Computed values

HSE06-D3(BJ)//r2SCAN+rVV10 gives trichloro(cyclopentadienyl)hafnium adsorbed on a full inhibitor layer of bis(dimethylamino)dimethylsilane (bound by SiMe2(NMe2)2 + H* → SiC4H12N* + C2H7N; 1.7 per nm²), less one molecule per cell, on amorphous HfO$_2$ with 6.7 OH/nm² (1.19 nm² cell) (remark: not checked against measurements; includes a rearrangement of the surface; one patch of a glass that a learned potential made) an adsorption energy of the intact molecule, negative when bound of -1.63 eV.

rev-vdW-DF2 gives N$_2$H$_4$* on (CH$_3$)$_3$CN-precovered Mo(110), 2.9 (CH$_3$)$_3$CN nm⁻² (1.75 nm² cell) a closest N(ads)–Mo(surf) contact of 2.27 Å, a nitrogen–hydrogen bond length in the adsorbate of 1.03 Å and an internal N-N bond length of the adsorbate of 1.45 Å.

r²SCAN predicts that an In atom (bonded to 6 O; to 5 O without the defect; 3.42 Å from the defect) at an O vacancy holding two H (charge 0; as two H on metals; the missing O was bonded to 2 In and 2 Zn; nearest metals In at 1.9 Å, In at 2.2 Å, Zn at 2.3 Å, Zn at 2.3 Å and Ga at 3.4 Å) in InGaZnO$_4$ in a low-density amorphous state at 5.24 g/cm³ (remark: not checked against measurements; a learned potential made the glass; with the core hole its sign may differ) has an initial-state contribution to the In 1s binding energy shift from the average over In atoms in the defect-free film of -0.01 eV and an In 1s binding energy shift in the initial-state approximation, relative to the same atom without the defect of 0.10 eV.

r²SCAN predicts that the Al–O complex (Al$_\text{Si}$–O$_\text{i}$) in silicon (in its lowest form at each charge) has a minimum eigenvalue of the elastic dipole tensor P(q = -1), electron chemical potential at the VBM (positive for a defect that expands the host) of 5.5 eV, an intermediate principal value of the force dipole tensor (elastic dipole, positive for dilation of the crystal) in the -1 charge state, E$_F$ at the valence band top of 5.7 eV and a maximum principal elastic dipole, charge -1, E$_F$ − E$_{VBM}$ = 0 (positive for expansion) of 18.0 eV.

RPBE//rev-vdW-DF2 gives the surface reaction CH$_3$CH$_2$OH(ads) → CH$_3$CH$_2$O(ads) + H(ads) on Cp-covered Ru(0001) (1.9 Cp nm⁻²) (1.59 nm² cell) (remark: the reactant is unbound in this method, so this means little) an E$_{TS}$ − E$_{IS}$, with the adsorbed reactant as initial state of 0.57 eV.

ωB97M-V/SMD//B3LYP-D4 predicts that water attack on SiH$_3$–OSiH$_3$ (molecular model of hydridosilsesquioxane) in the aqueous phase with cleavage of the Si–O bond (3 further explicit waters, in pure water, associative path) (remark: this method missed its lab check) has a relative Gibbs energy of the pre-reactive complex (25 °C, separated reactants as zero) of 25.2 kJ mol⁻¹, a ΔG(INT) vs. separated reactants (adduct, 25 °C) of 88.2 kJ mol⁻¹ and a relative Gibbs energy of the post-reaction complex (25 °C, separated reactants as zero) of 29.5 kJ mol⁻¹.

HSE gives the O–O complex (O$_\text{i}$–O$_\text{i}$) in corundum (alumina) (charge +2, spin 1, about C1 symmetry, nucleus: O with 1 O at 1.38 Å and 2 Al at 1.83 to 1.87 Å, 3.19 Å from the atom with the most spin) an oxygen-17 hyperfine interaction tensor eigenvalue closest to zero of 3.37 MHz, an intermediate-magnitude principal value of the ¹⁷O hyperfine tensor of 7.95 MHz, a principal component of A(¹⁷O) with the largest absolute value of -15.7 MHz and a core correction A$_{1c}$ to the ¹⁷O Fermi-contact hyperfine coupling of 3.82 MHz.

transition-state theory on RPBE with PBEsol's prefactor predicts that a lone Ru ad-atom on Rh(111) (remark: the same calculation in r2SCAN+rVV10 missed its lab check on barriers; functionals disagree on its spin) has a k$_{hop}$ per path along the easiest direction (T = 25 °C) of 2.6e+09 s⁻¹, a k$_{hop}$ per path along the easiest direction (T = 100 °C) of 1e+10 s⁻¹, a k$_{hop}$ per path along the easiest direction (T = 250 °C) of 5.1e+10 s⁻¹ and a k$_{hop}$ per path along the easiest direction (T = 400 °C) of 1.2e+11 s⁻¹.

PBEsol ΔSCF on r2SCAN+rVV10 geometries predicts that a C atom (in C6H14O3V; bonded to 3 H and C; one of 4 alike) of the adsorbed product of the step O-H* + VO(OiPr)3 → O-VO(OiPr)2* + iPrOH on (101) surface of α-cristobalite SiO$_2$ with a single-silanol density of 4.9 nm⁻² (coverage 0.61 per nm²) (remark: not checked against measurements; the product may have lower forms) has a core-level C 1s binding-energy shift (relative to C bonded to 3 H and C in gaseous VO(OiPr)3) of 0.18 eV.

harmonic transition-state theory on r2SCAN+rVV10//rev-vdW-DF2 predicts that the dissociation of adsorbed cyclo[C(CH$_2$CH$_3$)(SiI$_2$)CHCHCHCH] into adsorbed EtCp and SiI$_2$ on the Si-terminated (111) surface of NiSi$_2$ (remark: the same calculation in rev-vdW-DF2 missed its lab check on barriers; a reactant or product has no intact minimum) has a log10 k$_{fwd}$ (s⁻¹) at 200 °C of 3.2, a log10 k$_{fwd}$ (s⁻¹) at 300 °C of 5.2 and a log10 k$_{fwd}$ (s⁻¹) at 400 °C of 6.6.

ωB97M-V/SMD//B3LYP-D4 with no outer waters predicts that [Mo(OH)(H$_2$O)$_5$]²⁺ dissolved in water (octahedral, quartet) has a Mo partial atomic charge (IAO) of 1.53 e, an average intrinsic atomic orbital (IAO) charge per coordinated water molecule of 0.20 e, a q$_{IAO}$(OH ligand) of -0.54 e, an IAO charge on the most positive H of 0.448 e and a Mo spin population of 2.83.

rev-vdW-DF2 predicts that CuO(acac) adsorbed on Cu(111) (acac: acetylacetonate) has a nearest-neighbour distance from adsorbate Cu to surface Cu of 2.50 Å, a closest O(ads)–Cu(surf) contact of 1.99 Å, a longest C-C bond length in the adsorbate of 1.51 Å, a maximum C-O bond length within the adsorbate of 1.29 Å and a maximum Cu-O bond length within the adsorbate of 1.84 Å.

harmonic transition-state theory on optB88-vdW//rev-vdW-DF2 gives the reaction Hf(NH)I2* → HfI2* + NH* on Hf/N-terminated HfN(100) (remark: the same calculation in rev-vdW-DF2 missed its lab check on barriers; the program warned about an electronic state) a log10 k$_{fwd}$ (s⁻¹) at 200 °C of -9.2, a log10 k$_{fwd}$ (s⁻¹) at 300 °C of -5.3, a log10 k$_{fwd}$ (s⁻¹) at 400 °C of -2.5 and a log10 k$_b$ (s⁻¹ per site, unit coverages) at 300 °C of 7.8.

ωB97M-V/SMD//B3LYP-D4 predicts that the aqueous cleavage of the Ga-O bond of Ga(OH)2(H2O)-OIn(OH)2(H2O) (a cluster model of an oxide of In, Ga, Zn or Sn, such as IGZO or ITO) by HF (3 further explicit waters, etchant at 1 mol/L, a path on which the metal first binds the new group) (remark: this method missed its lab check; the metal has fewer neighbors than in many solids, so may react far more easily than its film; the metal may hold too few waters; ωB97M-V's barriers on metals are below measured ones; forms with a further bridge, which can be much lower, were left out) has a gas-phase ΔE$_{el}$ part of the activation Gibbs energy at 25 °C of 78.9 kJ mol⁻¹, a continuum solvation contribution to the Gibbs energy of activation at 25 °C of -48.8 kJ mol⁻¹, a zero-point component ΔE$_{ZPE}$ of the Gibbs activation energy at 25 °C of -2.5 kJ mol⁻¹, a ΔH‡_thermal (25 °C, excl. ZPE) of 1.0 kJ mol⁻¹ and a −TΔ‡S (25 °C) of -1.6 kJ mol⁻¹.

transition-state theory on optB88-vdW//r2SCAN+rVV10 predicts that bis(cyclopentadienyl)dihydridomolybdenum adsorbed on a full inhibitor layer of butanethiol (bound by BuSH → C4H9S* + ½ H2; 5.6 per nm²), less one molecule per cell, on bare TiN(100) surface (1.78 nm² cell) (remark: not checked against measurements; the reference layer relaxed to a lower form; with estimated vibrations) has a log10 k$_{des}$ (k$_{des}$ in s⁻¹) for desorption of the intact molecule at 150 °C of 10.4, a log10 k$_{des}$ (k$_{des}$ in s⁻¹) for desorption of the intact molecule at 250 °C of 11.7 and a log10 k$_{des}$ (k$_{des}$ in s⁻¹) for desorption of the intact molecule at 350 °C of 12.5.

r2SCAN+rVV10 gives the reaction AsH3(g) → AsH2* + H* (dissociative adsorption) at two neighbouring rebonded atoms at a step's foot (bare Ge and bare Ge) on Si(001)-(2×1):H surface with SB steps of the rebonded type, bare only at the reaction site (4.73 nm² cell) (remark: not checked against measurements) an adsorption energy prior to reaction, negative for binding of -0.72 eV and an overall reaction energy, from the separated reactants to the product of -2.18 eV.